Task: estimate the evGW0@PBEsol result for AgCd2Ge2Li3Se6Te2 (space group P1, triclinic).
Answer: computed band gap Eg 1.58 eV

Q: What does optPBE-vdW give for the (101) surface of TiTa4Mo5 (space group P4/mmm) (9.4 Å film)?
A: The computed band gap Eg is 0.00 eV.

Task: estimate the HISS result for Cl2Li (space group P-1, triclinic).
Answer: computed band gap Eg 5.05 eV

Task: estimate the DFT-PBEsol result for LaIrRhSnP (space group P4/nmm).
Answer: computed band gap Eg 0.00 eV

Q: What does DFT-HSE06 give for the PdTiZr (101) surface (space group P4/mmm, tetragonal) (12.2 Å film)?
A: The computed band gap Eg is 0.00 eV.

Task: estimate the DFT-HSE06 result for a 2D sheet of MoTe8Ti2Zr (space group P2/m, monoclinic) (1 layer) (remark: not the ground state).
Answer: computed band gap Eg 0.00 eV

Task: estimate the DFT-HSE06 result for the (001) surface of CrCu8 (space group I4/mmm) (5.4 Å film).
Answer: computed band gap Eg 0.00 eV

Q: What does PBEsol+DMFT give for the (11-20) surface of Mn4AlSnC2 (space group P-6m2) (5.9 Å film) (remark: not the ground state)?
A: The computed band gap Eg is 0.00 eV.

Task: estimate the DFT-r2SCAN result for the AgAl6Cu2Ni (11-20) surface (space group P3m1, trigonal) (4.1 Å film).
Answer: computed band gap Eg 0.00 eV

Task: estimate the DFT-HSE06 result for the BaCaLa (100) surface (space group P4/nmm, tetragonal) (3.9 Å film).
Answer: computed band gap Eg 0.00 eV

Task: estimate the DFT-HSE06 result for a (100) thin film of CaScSe2 (about 8 Å thick ({110} on the underlying cubic axes), with Mg for the outermost Ca).
Answer: computed band gap Eg 0.00 eV

Task: estimate the MS0 result for the Au8Ga2Mg (110) surface (space group C2/m, monoclinic) (7.7 Å film).
Answer: computed band gap Eg 0.00 eV

Task: estimate the DFT-HSE06 result for KIrTe2 (space group C2/m).
Answer: computed band gap Eg 1.54 eV

Q: What does SCAN give for LaPS (space group Pnma, orthorhombic)?
A: The computed band gap Eg is 0.51 eV.

Task: estimate the r2SCAN+SOC result for the (110) surface of Y5RuIr4 (space group P4/mmm) (9.6 Å film).
Answer: computed band gap Eg 0.00 eV

Task: estimate the DFT-HSE06 result for the CNTaW (11-20) surface (space group P-6m2, hexagonal) (7.3 Å film).
Answer: computed band gap Eg 0.00 eV